Zr dissolved interstitially in a-SiCN:H with 39% H, charge state q = 0, lowest-energy site per supercell, averaged over supercells
functional: PBEsol on r2SCAN geometries
remark: not checked against measurements; the glass is a bond-switching model
solution energy relative to bulk Zr: 0.26 eV
dissolution energy with respect to a free Zr atom: -6.52 eV

hydrogen-terminated silicon (110) with one Si-H bond per top-layer atom, etch step (*Si)(*SiH)2Si• + IF5(g) → (*Si)(*SiH)2SiF + IF4(g) (the dangling bond taking F from IF5), cell area 1.25 nm²
functional: rev-vdW-DF2//r2SCAN+rVV10
remark: r2SCAN+rVV10 missed its lab check on barriers; semilocal DFT tends to lower or remove radicals' barriers
activation energy E$_a$ with respect to the adsorbed reactant state: 0.13 eV
TS energy relative to isolated reactants: -0.38 eV

Ni(iPr-amd)2* → Ni(CH$_3$CH(CH$_3$)NC(CH$_3$)NC(CH$_3$)CH$_3$)(iPr-amd)* + H* on Al/Ni-terminated NiAl(110) precovered with 2.4 CH$_3$ per nm², 1.64 nm² cell, iPr-amd: N,N'-diisopropylacetamidinate
functional: harmonic transition-state theory on optB88-vdW//rev-vdW-DF2
remark: the same calculation in rev-vdW-DF2 missed its lab check on clean surfaces' barriers; the barrier may be far too high, as the path may not begin at the reactant's lowest pose; the surface itself rearranges; may be too fast, as any rise to the separated fragments isn't counted
log10 k$_{fwd}$ (s⁻¹) at 200 °C: 2.3
log10 k$_{fwd}$ (s⁻¹) at 300 °C: 4.4
log10 k$_{fwd}$ (s⁻¹) at 400 °C: 5.9

alpha-Ga2O3 (space group R-3c), interstitial Au
functional: DFT (r2SCAN)
remark: the guest may have taken a host atom's site; this charge state isn't settled
minimum Au–O interatomic distance in charge state +3: 2.08 Å

non-crystalline In-Ga oxide of metal composition In:Ga = 1:2, In atom (bonded to 5 O at 2.06 to 2.34 Å), defect-free, melt-quenched sample 5
functional: LAK on r2SCAN geometries
remark: such values missed their lab check, which had only other elements; a learned potential made the glass
C_Q (e²qQ/h) of ¹¹⁵In: -158 MHz

second transition state in the aqueous cleavage of the In-O bond of In(OH)2(H2O)-OSn(OH)3 (a cluster model of an oxide of In, Ga, Zn or Sn, such as IGZO or ITO) by HCl, 3 further explicit waters, etchant at 1 mol/L, its parts already together, a path on which the metal first binds the new group; at this point: In-O breaks
functional: B3LYP-D4/C-PCM
magnitude of the imaginary vibrational frequency: 59 cm⁻¹

splitting of surface-bound CH$_3$CH$_2$I into surface-bound C$_2$H$_5$ and I on the iridium (111) surface already carrying 1.9 ethylcyclopentadienyl ligands per square nanometer, supercell area of 1.61 nm²
functional: RPBE//rev-vdW-DF2
remark: any barrier to entering the layer is left out; further bonds break past the saddle
TS energy vs. gas-phase reactant: 0.49 eV

hexagonal molybdenum monocarbide (MoC) (space group P$\bar{6}$m2, No. 187), Pt diffusing by the vacancy mechanism, Mo-substitutional, in a pair with V_Mo, rich limits at Δμ$_i$ = 0 or zero vacancy formation energy, whichever is reached first, without other compounds
functional: DFT (r2SCAN)
remark: this method missed its lab check; diffusion in real samples may be far faster
Mo-rich activation energy for diffusion via equilibrium vacancies: 8.52 eV
C-rich activation energy for diffusion via equilibrium vacancies: 8.10 eV